intermetallic Y2Ir3Al [R-3m] | r2SCAN meta-GGA | shear modulus 69.1 GPa | Young's modulus 183 GPa | Poisson ratio 0.32 | density 12.1 g/cm³ | hydrostatic bulk modulus 172 GPa | universal anisotropy index 0.86